DFT results

When Ba₂MnSbO₆ [I4/mmm] is calculated with GGA-PBE, the maximum local magnetic moment is 3.15 μB, the magnetization is 0.34 T, the unsigned degree of spin polarisation at E_F is 100 % and the energy of the lowest non-ferromagnetic order relative to the ferromagnetic state is 12.3 meV per magnetic atom.
We ran GGA-PBE on europium germanide (Eu₃Ge₂) [P4/mbm] and found that its maximum local magnetic moment is 6.83 μB, its magnetization is 1.74 T, its unsigned degree of spin polarisation at E_F is 63 % and its energy of the lowest non-ferromagnetic order relative to the ferromagnetic state is 11 meV per magnetic atom.
We ran r²SCAN on potassium cerium selenide (KCeSe₄) [P4/nbm] and found that its maximum local magnetic moment is 0.96 μB, its magnetization is 0.07 T and its energy of the lowest non-ferromagnetic order relative to the ferromagnetic state is 0.0 meV per magnetic atom.
When manganese chromium oxide (MnCrO₃) [Ibca] is calculated with r²SCAN+U, the maximum local magnetic moment is 3.47 μB, the magnetization is 1.58 T and the energy of the lowest non-ferromagnetic order relative to the ferromagnetic state is 2 meV per magnetic atom.
When LuIr2 [I4/mmm] is calculated with GGA-PBE, the maximum local magnetic moment is 0.23 μB, the magnetization is 0.11 T, the unsigned degree of spin polarisation at E_F is 35 % and the energy of the lowest non-ferromagnetic order relative to the ferromagnetic state is 2 meV per magnetic atom.
We ran r²SCAN on scandium chromium aluminum carbide (Sc₂Cr₄Al₃C₃) [C2/m] and found that its maximum local magnetic moment is 1.36 μB, its magnetization is 0.00 T, its unsigned degree of spin polarisation at E_F is 0.0 % and its energy of the lowest non-ferromagnetic order relative to the ferromagnetic state is -33 meV per magnetic atom.
When cesium chromium chloride (CsCrCl₃) [Pm3̄m] is calculated with r²SCAN+U+rVV10, the maximum local magnetic moment is 3.59 μB, the magnetization is 0.37 T, the unsigned degree of spin polarisation at E_F is 100 % and the energy of the lowest non-ferromagnetic order relative to the ferromagnetic state is 47 meV per magnetic atom. Experiment gives CsCrCl3 (phase not stated) an ordered moment of 3.2 μB (for Cr, neutron diffraction).
We ran HSE on MnI2 [Pnnm] and found that its maximum local magnetic moment is 4.60 μB, its magnetization is 0.00 T and its energy of the lowest non-ferromagnetic order relative to the ferromagnetic state is -26 meV per magnetic atom. As measured, MnI2 (trigonal, P-3m1) has an ordered moment of 4.6 μB (for Mn, 1.3 K).
We ran r²SCAN on Eu₅Nb₄O₁₆(AsO₄) [C2/c] (remark: the magnetic order is undecided) and found that its maximum local magnetic moment is 5.96 μB and its magnetization is 0.91 T.
When K2MgCrF6 [I4/mmm] is calculated with r²SCAN+U (remark: the magnetic order is undecided), the maximum local magnetic moment is 3.12 μB, the magnetization is 0.34 T and the energy of the lowest non-ferromagnetic order relative to the ferromagnetic state is 0.0 meV per magnetic atom.
We ran r²SCAN on manganese iron silicide (Mn₂FeSi) [F4̄3m] and found that its maximum local magnetic moment is 2.96 μB, its magnetization is 0.52 T and its unsigned degree of spin polarisation at E_F is 100 %.
When CrTeI [I4₁md] is calculated with r²SCAN+rVV10, the maximum local magnetic moment is 3.21 μB and the magnetization is 0.40 T.
We ran r²SCAN+rVV10 on KOs2O5F [I41md] and found that its maximum local magnetic moment is 0.92 μB, its magnetization is 0.00 T and its energy of the lowest non-ferromagnetic order relative to the ferromagnetic state is -131 meV per magnetic atom.
When europium rhodium boride (EuRhB) [I4/mmm] is calculated with GGA-PBE, the maximum local magnetic moment is 6.74 μB, the magnetization is 0.00 T, the unsigned degree of spin polarisation at E_F is 0.0 % and the energy of the lowest non-ferromagnetic order relative to the ferromagnetic state is -3 meV per magnetic atom.
We ran r²SCAN+U on cobalt iron oxide (CoFeO₂) [I4₁/amd] and found that its maximum local magnetic moment is 3.38 μB, its magnetization is 0.29 T and its energy of the lowest non-ferromagnetic order relative to the ferromagnetic state is -43 meV per magnetic atom.
When MgZn2MnO4 [P3m1] is calculated with r²SCAN+U+rVV10, the maximum local magnetic moment is 3.96 μB, the magnetization is 0.00 T and the energy of the lowest non-ferromagnetic order relative to the ferromagnetic state is -132 meV per magnetic atom.